Within RPBE//r2SCAN+rVV10, the etch step *PH2 + *PH → *P + PH3(g) (PH3 forming from PH2 and a neighbouring PH; once the site has reacted with 3 HBr) on bare InP(110) (1.47 nm² cell) (remark: not checked against measurements; a higher saddle may lie on the way; the initial surface may have a lower form; the reference surface relaxed to a lower form; the saddle covers only a later part of the step) is found to have an activation barrier of 0.88 eV. Within ωB97M-V//r2SCAN+rVV10, the reaction B(CH3)3(g) → B(CH3)2* + CH3* (dissociative adsorption) at two bonded surface atoms (bare C and bare C) on otherwise H-terminated diamond (110) surface (1.07 nm² surface cell) (remark: r2SCAN+rVV10 missed its lab check on barriers; a higher saddle may lie on the way) is found to have an activation barrier (from the adsorbed state) of 1.14 eV, a transition-state energy (relative to the separated reactants) of 0.61 eV, a reverse barrier of 1.79 eV and an overall barrier (largest rise from any state to a later one) of 1.14 eV. The etch step NF3(g) → 2 F (each on 1 Ti) + NF (on 1 O), with the surface's Ti-O and Ti-O parted (NF3 breaking its N-F bond) on clean (001) surface of anatase TiO2 (1.28 nm² surface cell) was studied in rev-vdW-DF2//r2SCAN+rVV10 (remark: not checked against measurements; the surface is metastable, as it has a lower form), where its activation barrier (from the adsorbed state) equals 0.21 eV, its transition-state energy (relative to the separated reactants) equals -0.02 eV, its reverse barrier equals 4.65 eV and its overall barrier (largest rise from any state to a later one) equals 0.21 eV. Within HSE06-D3(BJ)//r2SCAN+rVV10, the reaction O-H* + O-Al(NMe2)2* → (O)2Al(NMe2)* + HNMe2 (later ligand exchange; following O-H* + Al(NMe2)3 → O-Al(NMe2)2* + HNMe2; the grafted Al is bonded to one O and one OH of the surface) on a-SiO2 surface with an areal OH density of 4.1 × 10¹⁴ cm⁻² (1.45 nm² supercell) (remark: r2SCAN+rVV10 missed its lab check on barriers; may be largely strain; one patch of a glass that a learned potential made) is found to have an activation barrier (from the start of the path) of 0.24 eV and a reverse barrier (from the adsorbed products) of 0.65 eV. The etch step CH3F(g) → CH3 (on 2 Ag) + F (on 3 Ag) (CH3F breaking its C-F bond) on bare Ag(111) (1.15 nm² cell) was studied in RPBE//r2SCAN+rVV10 (remark: not checked against measurements), where its activation barrier (from the adsorbed state) equals 1.63 eV, its transition-state energy (relative to the separated reactants) equals 1.79 eV, its reverse barrier equals 0.79 eV and its overall barrier (largest rise from any state to a later one) equals 1.79 eV. Within rev-vdW-DF2//r2SCAN+rVV10, the reaction O-Sn(OMe)3* + H2O → O-Sn(OH)(OMe)2* + MeOH (co-reactant's ligand exchange; following O-H* + Sn(OMe)4 → O-Sn(OMe)3* + MeOH; the grafted Sn is bonded to two O and one OH of the surface) on hydroxylated β-Ga2O3(010), with 5.8 terminal OH and 5.8 bridging OH per nm² (1.37 nm² cell) (remark: r2SCAN+rVV10 missed its lab check on barriers) is found to have an activation barrier (from the adsorbed state) of 0.99 eV, a transition-state energy (relative to the separated reactants) of 0.35 eV and a reverse barrier (from the adsorbed products) of 0.71 eV. Within HSE06-D3(BJ)//r2SCAN+rVV10, the reaction NH2* → NH* + H* (decomposition of an adsorbed fragment; the group's H moves to a surface Si atom that is bonded to its site) at the two atoms of one dimer (Si-NH2 and bare Si) on otherwise H-terminated 3C-SiC(001)-(2×1) surface (1.52 nm² surface cell) (remark: r2SCAN+rVV10 missed its lab check on barriers; the reference surface relaxed to a lower form) is found to have an activation barrier of 2.64 eV. The reaction Si-O + H2 → Si-H + H-O of one molecule with one Si-O bond in ZrSiO4 glass (one typical bond, r(Si–O) = 1.67 Å, CN(attacked Si) = 4 O, CN(leaving O) = 1 Si + 2 Zr, θ at O = 126°, 129° relative to the bond) was studied in r2SCAN on r2SCAN+rVV10 geometries (remark: barely checked against measurements; a learned potential made the glass; probably about 0.2 eV too low, to judge by coupled cluster on molecules; the search is unsure in glasses with a metal; includes the molecule's move from another atom, where it may react more easily), where its activation barrier (from the molecule's lowest state beside the bond) equals 2.33 eV. Within r2SCAN+rVV10, the etch step CH2F2(g) → CH2F (on 1 As) + F (on 1 In) (CH2F2 breaking its C-F bond) on clean InAs(110) surface (1.57 nm² surface cell) (remark: not checked against measurements) is found to have an activation barrier (from the adsorbed state) of 0.90 eV, a transition-state energy (relative to the separated reactants) of 0.52 eV, a reverse barrier of 1.25 eV and an overall barrier (largest rise from any state to a later one) of 0.90 eV. The reaction In(CH3)3(g) + NH2* → NH(In(CH3)2)* + CH4(g) (exchange with a surface group; the two bonds swap partners) at a surface Al atom on AlN(0001) with co-adsorbed H on surrounding sites (fractional H surface coverage 0.75, Al-H at a neighbouring site, slab supercell with 1.00 nm² surface area per side) was studied in r2SCAN+rVV10 (remark: not checked against measurements; a lower path may exist; other bonds change too; the surface rearranged as it relaxed), where its activation barrier (from the start of the path) equals 2.22 eV, its transition-state energy (relative to the separated reactants) equals 0.16 eV and its reverse barrier (from the adsorbed products) equals 2.57 eV. Within r2SCAN+rVV10, the reaction HfCl3* → HfCl2* + Cl* (further dissociation; following HfCl4 → HfCl3* + Cl*; the grafted Hf is bonded to one N of the surface) on bare cubic TaN(100), distorted (1.54 nm² surface cell) (remark: not checked against measurements; its electronic state is in doubt; the ideal slab's distortion is peculiar to this cell) is found to have an activation barrier of 0.61 eV. The etch step *TaF2 + *F → TaF3(g) (the Ta is an adatom, and takes F from the terrace) on Ta(110) with 7.3×10¹⁴ F/cm² on its terrace (1.23 nm² surface cell) was studied in rev-vdW-DF2//r2SCAN+rVV10 (remark: not checked against measurements), where its activation barrier equals 0.94 eV and its reverse barrier (from an intermediate) equals 0.51 eV. Within rev-vdW-DF2//r2SCAN+rVV10, the etch step (*Ge)2(*GeH)Ge(OCH3) + HF(g) → (*Ge)2GeF(OCH3) + *GeH2 (HF breaking the Ge-Ge dimer bond) on H/Ge(100)-(2×1) with H-Ge-Ge-H dimers (1.28 nm² surface cell) (remark: r2SCAN+rVV10 missed its lab check on barriers) is found to have an activation barrier (from the adsorbed state) of 1.37 eV, a transition-state energy (relative to the separated reactants) of 0.80 eV and a reverse barrier of 1.28 eV. The etch step (*Si)Si(OH)3 + H2O(g) + NH3(g) → *SiH + NH3(g) + Si(OH)4(g) (H2O breaking the last Si-Si back bond, with NH3 as the proton's relay; once the site has reacted with 2 H2O) on Si(110), with one H on each top Si atom (1.25 nm² cell) was studied in HSE06-D3(BJ)//r2SCAN+rVV10 (remark: r2SCAN+rVV10 missed its lab check on barriers; a higher saddle may lie on the way; the saddle covers only a later part of the step), where its activation barrier (from the start of the path) equals 0.86 eV and its transition-state energy (relative to the separated reactants) equals -0.89 eV. The etch step (*N)2GeF2 + HF(g) + H2O(g) → (*N)GeF3···*NH + H2O(g) (HF adding across the Ge-N back bond, with H2O as the proton's relay; once the site has reacted with 1 HF; Ge in place of the reacting Si atom; the site also has a dative bond to *NH2) on β-Si3N4(0001) with 6.0 NH2 and 6.0 NH per nm² (1.50 nm² cell) was studied in RPBE//r2SCAN+rVV10 (remark: r2SCAN+rVV10 missed its lab check on barriers; a higher saddle may lie on the way), where its activation barrier (from the adsorbed state) equals 1.21 eV. The reaction N2H4(g) → N2H3* + H* (dissociative adsorption; N2H3 goes to the In rest atom and H to the In adatom) at an adatom and the nearest rest atom (bare In and bare In) on clean InN(0001)-2×2 with In adatoms (1.30 nm² cell) was studied in HSE06-D3(BJ)//r2SCAN+rVV10 (remark: r2SCAN+rVV10 missed its lab check on barriers; a structure isn't fully relaxed; its electronic state is in doubt; the surface has already gained unpaired spins), where its activation barrier (from the adsorbed state) equals 1.46 eV. The reaction O-H* + Zr(NMe2)4 → O-Zr(NMe2)3* + HNMe2 (first ligand exchange) on monoclinic HfO2(-111), hydroxylated with 2.3 nm⁻² terminal OH, 2.3 nm⁻² bridging OH and 2.3 nm⁻² H2O (1.31 nm² surface cell) was studied in rev-vdW-DF2//r2SCAN+rVV10 (remark: r2SCAN+rVV10 missed its lab check on barriers; a barrierless path may exist; other bonds change too), where its activation barrier (from the adsorbed state) equals 0.01 eV, its transition-state energy (relative to the separated reactants) equals -1.12 eV and its reverse barrier (from the adsorbed products) equals 0.21 eV. The reaction W(CO)5* → W(CO)4* + CO* (further dissociation; following W(CO)6 → W(CO)5* + CO*; the grafted W is bonded to four W of the surface) on bare W(110) surface (1.13 nm² surface cell) was studied in r2SCAN+rVV10 (remark: not checked against measurements), where its activation barrier (from the start of the path) equals 0.28 eV and its reverse barrier equals 0.01 eV. The reaction Zr(NMe2)4 → Zr(NMe2)3* + NMe2* (dissociative adsorption) on clean TiN(100) (1.16 nm² surface cell) was studied in RPBE//r2SCAN+rVV10 (remark: r2SCAN+rVV10 missed its lab check on barriers; crowded by its periodic images; its electronic state is in doubt), where its activation barrier (from the adsorbed state) equals 1.23 eV, its transition-state energy (relative to the separated reactants) equals 1.79 eV, its reverse barrier equals 0.87 eV and its overall barrier (largest rise from any state to a later one) equals 1.79 eV. Within rev-vdW-DF2//r2SCAN+rVV10, the reaction O-H* + YCp3 → O-Y(C5H5)2* + CpH (first ligand exchange) on hydroxylated α-Al2O3(0001) slab carrying 15.3 bridging OH groups per square nanometre (1.37 nm² supercell) (remark: r2SCAN+rVV10 missed its lab check on barriers) is found to have an activation barrier (from the adsorbed state) of 0.98 eV, a transition-state energy (relative to the separated reactants) of 0.14 eV, a reverse barrier (from the adsorbed products) of 1.15 eV and an overall barrier (largest rise from any state to a later one, desorption included) of 0.98 eV. The reaction Br* + H* → HBr(g) (recombinative desorption) at the two atoms of the upper terrace's last dimer (Si-Br and Ge-H) on Si(001)-(2×1) with SB steps having rebonded edges and H passivation away from the reaction site (4.73 nm² surface cell) was studied in RPBE//r2SCAN+rVV10 (remark: r2SCAN+rVV10 missed its lab check on barriers; a lower path may exist; no saddle was found), where its activation barrier equals 2.10 eV. The reaction O-AlEt2* + H2O → O-AlEt(OH)* + C2H6 (co-reactant's ligand exchange; following O-H* + AlEt3 → O-AlEt2* + C2H6; the grafted Al is bonded to one O and one OH of the surface) on hydroxyl-covered (0001) face of hexagonal La2O3 with an areal density of 10.0 OH nm⁻² (1.20 nm² surface cell) was studied in HSE06-D3(BJ)//r2SCAN+rVV10 (remark: r2SCAN+rVV10 missed its lab check on barriers; a higher saddle may lie on the way; the barrier may be largely the molecule's release from another site; the saddle covers only a later part of the step), where its activation barrier (from the adsorbed state) equals 1.17 eV and its transition-state energy (relative to the separated reactants) equals 0.44 eV. Within rev-vdW-DF2 on r2SCAN+rVV10 geometries, the reaction Ga-O + CH3OH → Ga-OCH3 + H-O of one molecule with one Ga-O bond in InGaZnO4 glass (for the bond with the lowest-energy transition state found) (remark: barely checked against measurements; a learned potential made the glass; probably about 0.2 eV too low, to judge by coupled cluster on molecules; the search is unsure in glasses with a metal; the molecule may have easier ways to react; includes the molecule's move from another atom, where it may react more easily) is found to have an activation barrier (from the molecule's lowest state beside the bond) of 0.15 eV. Within rev-vdW-DF2//r2SCAN+rVV10, the ligand transfer F* + CH3OH → OCH3* + HF, which hands OCH3 to a top Zn atom (originally bonded to 4 F and 1 O) on fluorinated ZnO(10-10) in the wurtzite structure, 11.9×10¹⁴ F/cm² (1.34 nm² surface cell) (remark: r2SCAN+rVV10 missed its lab check on barriers; a higher saddle may lie on the way; the surface is metastable, as it has a lower form) is found to have an activation barrier (from the adsorbed state) of 0.46 eV, a transition-state energy (relative to the separated reactants) of -0.30 eV, a reverse barrier (from the adsorbed products) of 0.08 eV and an overall barrier (largest rise from any state to a later one, desorption included) of 0.67 eV. The etch step *AsH + HCl(g) → Cl (on 1 Ga) + *AsH-H (HCl splitting its H-Cl bond; once the site has reacted with 1 HCl) on clean GaAs(110) surface (1.35 nm² surface cell) was studied in rev-vdW-DF2//r2SCAN+rVV10 (remark: not checked against measurements; a barrierless path may exist), where its activation barrier (from the adsorbed state) equals 0.79 eV, its transition-state energy (relative to the separated reactants) equals 0.12 eV and its reverse barrier equals 0.50 eV. The reaction Si-O + NH3 → Si-NH2 + H-O of one molecule with one Si-O bond in Y2Si2O7 glass (one typical bond, r(Si–O) = 1.64 Å, CN(attacked Si) = 4 O, CN(leaving O) = 1 Si + 2 Y, θ at O = 121°, 128° relative to the bond) was studied in PBE0-D3(BJ) on r2SCAN+rVV10 geometries (remark: barely checked against measurements; a learned potential made the glass; other bonds change too; probably about 0.2 eV too low, to judge by coupled cluster on molecules; the search is unsure in glasses with a metal; the highest of 4 saddles; the H passes by way of another atom; includes the molecule's move from another atom, where it may react more easily; a higher saddle may lie on the way), where its activation barrier (from the molecule's lowest state beside the bond) equals 2.47 eV. The ligand transfer F* + HBr → Br* + HF, which hands Br to a top Mg atom (originally bonded to 5 F) on (110) MgF2 (1.58 nm² surface cell) was studied in rev-vdW-DF2//r2SCAN+rVV10 (remark: r2SCAN+rVV10 missed its lab check on barriers; no saddle was found; the ligand ends on another atom), where its activation barrier (from the adsorbed state) equals 1.20 eV. The ligand transfer O* + SOF2 → O-SOF* + F*, which hands F to a top Mg atom (originally bonded to 5 O) on clean MgO(100) (1.41 nm² surface cell) was studied in rev-vdW-DF2//r2SCAN+rVV10 (remark: not checked against measurements; other bonds change too; the saddle may be that of another motion), where its activation barrier (from the adsorbed state) equals 1.40 eV and its transition-state energy (relative to the separated reactants) equals -0.12 eV. Within ωB97M-V//r2SCAN+rVV10, the ligand transfer F* + AlCl(CH3)2 → CH3* + AlFCl(CH3), which hands CH3 to a top In atom (originally bonded to 3 O and 3 F; already with 2 CH3 in place of as many F; already 2.7 Å from its original site) on F-terminated bixbyite In2O3(111) (3.4 F nm⁻²) (1.78 nm² surface cell) (remark: r2SCAN+rVV10 missed its lab check on barriers; the barrier may be largely the molecule's release from another site; the reagent may bind far more strongly at the surface's O) is found to have an activation barrier (from the adsorbed state) of 1.59 eV.